A neutral missing C atom (VC) in Zr4CN [Cmmm] (24-atom cell) was studied in DFT (PBEsol), where its electronic DOS in a window of about ±0.4 eV centered on the Fermi energy equals 0.676 states/eV per atom.